Simulation summary

HSE06 run on AgCuBeGeS4 in I-4, no. 82 finished: calculated band gap = 2.63 eV
r2SCAN+rVV10 run on CsNa2TlHfO4 in Ima2, no. 46 finished: compression modulus = 30 GPa
r2SCAN run on SrB5C2N3 in Cmcm, no. 63, Vac_N× center finished: change in net magnetic moment per vacancy = 1 Bohr magnetons
r2SCAN run on Na7O3(OH) in R3m, no. 160 finished: shear modulus of elasticity = 23 GPa, Young's modulus (Y) = 58 GPa
r2SCAN run on BaPbHf2O6 in R3, no. 146 finished: net magnetization = 0.00 μB per atom
r2SCAN run on ThTcGaH2 in Cmcm finished: E_form = -0.46 eV atom⁻¹
r2SCAN+rVV10 run on ZrTiO4 in P2/c finished: E_form = -3.52 eV atom⁻¹; vs observed: ZrTiO4 (Pbcn): formation enthalpy = -2024.1 kJ/mol (298 K)
r2SCAN+rVV10 run on Cs2TlUCl6 in P21/c, no. 14 finished: cell volume per atom = 35.9 A^3/atom
PBEsol run on Mg4MnRh6P6 in Im-3m, no. 229 finished: shear modulus of elasticity = 89 GPa, Young's modulus (Y) = 224 GPa
HSE06 run on Na2Mg2NiAl22Ti2O41 in C2/m, no. 12 finished: calculated direct band gap = 4.14 eV
r2SCAN run on Ir3Pt5P3 in Pmmm, no. 47 finished: compression modulus = 259 GPa
r2SCAN+rVV10 run on K16ZnO2(CN2)7 in C2/m, no. 12 finished: net magnetization = 0.00 μB per atom
r2SCAN run on Fe4Pd7Ga in Pmmm finished: cell volume per atom = 14.1 A^3/atom
r2SCAN+rVV10 run on Sr2BeSb2 in Ibam, no. 72, elements: metals (remark: another defect is cheaper) finished: E_form of the lowest-energy stoichiometric antisite pair = 3.97 eV
r2SCAN+rVV10 run on K2Ca4AuSnSb2 in I4/mmm, no. 139 finished: net magnetization = 0.00 μB per atom
r2SCAN+U run on VP2O6 in C2/c, no. 15 finished: net magnetization = 0.00 μB per atom
r2SCANh run on Sr24HfOsW6N32 in P1, no. 1 finished: E_form = -1.05 eV atom⁻¹
r2SCAN+U run on Ni37Os2O40 in P1, no. 1 finished: compression modulus = 209 GPa
r2SCAN run on La2BeGeO6 in R-3, no. 148 finished: cell volume per atom = 10.7 A^3/atom
r2SCAN run on Ti2P3 in R-3m, no. 166 finished: net magnetization = 0.00 μB per atom
r2SCAN+U run on Ti7O9 in C2/m finished: mass density = 4.64 g/cc, energy above the convex hull of competing phases = 28 meV atom⁻¹
HSE06 run on YSeF in Cmcm finished: calculated band gap = 3.41 eV
r2SCAN+rVV10 run on La5InSe4 in I4/m, no. 87, (001) surface plane finished: E_vac − E_F = 2.82 eV
r2SCAN run on Mn3Ti2N5 in I4/mmm, no. 139 finished: largest atomic magnetic moment = 3.46 Bohr magnetons, magnetisation μ_0M = 0.00 T, absolute DOS spin polarization at E_F = 0.00 %, energetic preference for ferromagnetism over the lowest-lying alternative ordering = -90 meV per magnetic atom
r2SCAN+rVV10 run on Al2TiS4 in P-3m1 (remark: the magnetic order is undecided) finished: net magnetization = 0.00 μB per atom
r2SCAN+U run on Li3Ni2SbO6 in Fddd, no. 70 finished: shear modulus of elasticity = 77 GPa, Young's modulus (Y) = 192 GPa
HSE06 run on CaTbAlTe4 in Pnma (remark: 4f levels left out) finished: calculated direct band gap = 2.02 eV, calculated energy gap including spin-orbit interaction = 1.78 eV
PBEsol run on Ti3Au4N2 in P-3m1, no. 164, (0001) surface plane finished: surface energy σ = 0.98 J m⁻²
r2SCAN run on HfNiP in Pnma, no. 62 finished: E_form = -1.11 eV atom⁻¹
HSE06 run on Ca12Ga8Al3Si12AsN36 in P1 finished: calculated band gap = 2.90 eV
r2SCAN run on Cd2Sn7Te10 in P-3m1, no. 164 finished: E_form = -0.29 eV atom⁻¹
r2SCAN run on Li8P2Se in Immm, (001) surface finished: surface energy σ = 0.56 J m⁻²